Calculated properties

At the DFT (r2SCAN) level, C2 In1 Zn1 Zr4 (space group P-6m2) shows a formation energy of -0.73 eV/atom.
At the DFT (r2SCAN) level, the (010) Hg1 K2 Te2 surface (space group C2/m) (7.0 Å thick film) shows a calculated band gap of 2.26 eV.